DFT results

Formula  Space group  Method  Volume [Å3/atom]
Ga6AsP3N2  P1  PBEsol  17.0